Simulation summary

[PBE+D3(BJ)] α-MgCl2 (space group R-3m), sheet, 4 layers: mean NN distance = 2.505 Å, z_max − z_min of the atomic positions = 20.32 Å, average layer-to-layer distance = 5.853 Å
[DFT (PBEsol)] orthorhombic CaBi2 (space group Cmcm), (001)-oriented surface, 11.3 Å thick: surface formation energy = 0.64 J/m²